DFT results

According to r2SCAN+rVV10, hexafluorobutadiene adsorbed on hydroxylated β-Ga2O3(010), with 5.8 terminal OH and 5.8 bridging OH per nm² (molecular adsorption, coverage 0.73 nm⁻²) has a length of the shortest O-H···F H-bond, measured from the surface H atom to the acceptor of 2.12 angstrom and a largest adsorption-induced change in C-F bond length of 0.021 angstrom.
According to r2SCAN+rVV10, EtOH adsorbed on α-cristobalite SiO2(101) with 4.9 NH2 per nm² (molecular adsorption, coverage 0.61 nm⁻²) (remark: the surface is metastable, as it has a lower form) has a min. d(H···N), H-bond with the adsorbed molecule's O-H as the donor of 1.96 angstrom and a largest adsorption-induced change in O-H bond length of 0.018 angstrom.
According to r2SCAN+rVV10, NH2 adsorbed on β-Si3N4(10-10) with 4.5 NH2 and 4.5 NH per nm² (molecular adsorption, coverage 0.76 nm⁻²) has a shortest H···acceptor distance in an N-H···N hydrogen bond from the adsorbate of 2.11 angstrom and a largest adsorption-induced change in N-H bond length of 0.010 angstrom.